{"formula": "dhcp lanthanum", "sg": "P6_3/mmc", "xc": "r²SCANh", "spin moment of La [μB]": 0.00}